{"formula": "Y3CoTe", "sg": "P21/m", "case": "(110) surface, 6.9 Å film", "xc": "vdW-DF2", "work function [eV]": 3.57}
{"formula": "SnSi8C", "sg": "#8", "xc": "GFN1-xTB (tight binding)", "density of states within about 0.4 eV of the Fermi level [states/eV per atom]": 0.216}
{"formula": "Ca3Bi3As2PS3", "sg": "#8", "xc": "MACE-MPA-0 (machine-learned potential)", "energy of formation [eV per atom]": -0.86}
{"formula": "RuPt4Cu2Al", "sg": "P4/mmm", "case": "neutral Cu vacancy (next to 4 Al and 8 Pt), 32-atom cell", "xc": "r2SCAN+D3(BJ)", "density of states within about 0.4 eV of the Fermi level [states/eV per atom]": 0.848}
{"formula": "Fe5Co6Ga", "sg": "#71", "xc": "PBEsol+DMFT", "largest lasting moment of a d shell in the paramagnet [μB]": 2.431, "largest instantaneous moment of a d shell [μB]": 2.686}
{"formula": "Sr2Zn4Ga3Ge", "sg": "#21", "case": "neutral gallium antisite on the zinc site (site 1 of 3), 30 atoms per supercell", "xc": "HSE06 hybrid DFT", "density of states within about 0.4 eV of the Fermi level [states/eV per atom]": 0.281}
{"formula": "SrLaGa2", "sg": "#11", "xc": "r2SCAN meta-GGA", "computed band gap [eV]": 0.00}
{"formula": "RbGeSbBr6", "sg": "P312", "case": "neutral Rb interstitial, 27-atom cell", "xc": "HSE06 hybrid DFT", "remark": "doubtful: the cell's symmetry or starting geometry may have kept it from a lower structure", "computed widest gap near the Fermi level [eV]": 1.827, "computed gap between filled and empty levels [eV]": 1.200, "largest spin moment on one atom [μB]": 0.468}
{"formula": "LaAlF6", "sg": "#225", "xc": "SevenNet-0 (machine-learned potential)", "volume [Å³ per atom]": 18.0}
{"formula": "Ba2Au3Zn4Sn", "sg": "#115", "case": "neutral vacancy on the zinc sublattice (site 3 of 3), 30 atoms per supercell, pure elements as reference", "xc": "PET-MAD-S 1.6 (machine-learned potential)", "defect formation energy [eV]": 0.54}
{"formula": "Zr2IrPtSi2", "sg": "Pmn21", "case": "(100) surface, 7.8 Å film", "xc": "r2SCAN+SOC", "remark": "doubtful: it includes the strain energy of another functional's geometry", "surface energy [J/m²]": 2.47}
{"formula": "Hf2RuAl3", "sg": "#166", "case": "neutral vacancy on the hafnium sublattice, 24 atoms per supercell, pure elements as reference", "xc": "LAK", "remark": "doubtful: it includes the strain energy of another functional's geometry", "defect formation energy [eV]": 3.04}
{"formula": "Ni2VPO7", "sg": "#8", "case": "neutral vacancy on the oxygen sublattice (site 1 of 5), 33 atoms per supercell, pure elements as reference", "xc": "r2SCAN+rVV10", "defect formation energy [eV]": 4.52}
{"formula": "YSc4In3N8", "sg": "C2/m", "case": "C substituting for N (next to 2 In, 2 Sc and 2 Y), 1 in 16", "xc": "HISS", "computed gap between filled and empty levels [eV]": 1.334, "net spin moment of the cell [μB]": 1, "largest spin moment on one atom [μB]": 0.605}
{"formula": "AgAl3", "sg": "Pmmn", "case": "(010) surface, 8.0 Å film", "xc": "mTASK", "remark": "doubtful", "density of states within about 0.2 eV of the Fermi level [states/eV per atom]": 0.269}
{"formula": "CuAl3", "sg": "R-3m", "case": "(11-20) surface, 4.2 Å film", "xc": "r2SCAN meta-GGA", "surface energy [J/m²]": 1.20}
{"formula": "YMnGe (001)", "sg": "#129", "case": "14.3 Å thin film", "xc": "HSE06 hybrid DFT", "density of states within about 0.2 eV of the Fermi level [states/eV per atom]": 0.251, "spin polarisation near the Fermi level [%]": -44.11, "largest spin moment on one atom [μB]": 3.897}
{"formula": "MgPb2SnSe4", "sg": "#2", "case": "selenium-site bromine (next to 1 Mg, 3 Pb and 2 Sn), on 1 of 16 sublattice sites", "xc": "r2SCAN meta-GGA", "substitution energy [eV]": 0.38}
{"formula": "BaAl2Sn2 (100)", "sg": "#129", "case": "10.1 Å thin film", "xc": "GGA-PBEsol", "density of states within about 0.2 eV of the Fermi level [states/eV per atom]": 0.386}
{"formula": "CaAg4Zn2", "sg": "#139", "xc": "PET-OMat-S (machine-learned potential)", "volume [Å³ per atom]": 19.0}
{"formula": "SrCuGa2Al", "sg": "#119", "case": "gallium-site cadmium, on 1 of 10 sublattice sites", "xc": "GGA-PBEsol", "substitution energy [eV]": 0.66}
{"formula": "Cs2PtHgBr6", "sg": "I4/mmm", "xc": "r2SCAN meta-GGA", "lattice constant a [Å]": 7.945, "lattice constant c [Å]": 11.18}
{"formula": "Co4Pd", "sg": "P-3m1", "case": "(10-11) surface, 8.8 Å film", "xc": "DFT-LDA", "remark": "doubtful: it includes the strain energy of another functional's geometry", "surface energy [J/m²]": 2.91}
{"formula": "IrZn2Ge", "case": "thin (0001)-oriented layer, around 8 Å in thickness, indices relative to the ordered structure's axes, outermost Zn exchanged for Hg", "xc": "TASK", "computed band gap [eV]": 0.00}